Calculated properties

| crystal | functional | remark | shortest interfacial Al–Pt bond, adsorbate Al to surface Pt [Å] | shortest interfacial C–Pt bond, adsorbate C to surface Pt [Å] | intramolecular Al–C bond length of the adsorbed species [Å] |
|---|---|---|---|---|---|
| Pt(111) with adsorbed Al(CH₃)₃ | rev-vdW-DF2 | a bond is so stretched that an adsorbate may be little more than its pieces | 2.38 | 2.12 | 1.95 |